ReSSe (P6_3mc), at 2 GPa / rev-vdW-DF2 / atomic volume 17.8 Å^3/atom